DFT results

With r2SCAN+SOC, we obtain for the (110) surface of RuPdGa2 (P4/mmm) (6.5 Å film) a surface energy of 1.43 J/m2.